{"formula": "KLaYMnO5", "sg": "Imm2", "xc": "HSE06", "remark": "doubtful: the cell and its end members may not have kept one structure", "E_mix (ref. KY2MnO5 and KLa2MnO5, both Immm) [meV atom⁻¹]": 12.28}